Calculated properties

DFT-PBE gives YLuAl2O6 (I-42m) (at 15 GPa) a lattice parameter along the a axis of 5.089 angstrom, a c lattice constant of 7.321 angstrom, a crystallographic density D_x of 7.249 g/cm^3, a mean nearest-neighbour distance of 1.929 angstrom, a minimum first-shell coordination distance d_min of Al of 1.830 angstrom and a largest Al–ligand distance in the first coordination shell of 1.855 angstrom. MACE-MPA-0 (machine-learned potential) predicts that Co4InGe3 (R3) (remark: without LO-TO splitting) has a highest phonon wavenumber at q = 0 (without LO–TO splitting) of 266 cm^-1. DFT-PBEsol gives ordered Ga0.5In0.5N (R-3m) (-3.6% biaxial strain in the (0001) plane) an E(ε) − E(0) of 44.51 meV per atom and an average in-plane normal stress (+ tensile, − compressive) of -19.00 GPa. DFT-r2SCAN predicts that HfTa2Ge6 (C222) (-3% biaxial strain in the (100) plane) has a mean atomic volume of 15.7 Å3/atom. rSCAN predicts that TaWCo6 (P-6m2) has a density of states within about 0.2 eV of the Fermi energy of 0.891 states/eV per atom. SevenNet-l3i5 (machine-learned potential) gives Cu2InAlSe4 (I-4) an enthalpy of formation of -0.54 eV per atom. GW (G0W0 from PBEsol) gives tetragonal BiOCl (at 2 GPa) a computed minimum direct band gap of 3.793 eV. When BiOCl (P4/nmm) at ambient pressure is measured, the smallest direct gap is 3.5 eV (298 K, optical absorption). PET-OMat-S (machine-learned potential) predicts that Cu2CdTiTe4 (I-42m) (remark: without LO-TO splitting) has a highest phonon wavenumber at q = 0 (without LO–TO splitting) of 274 cm^-1.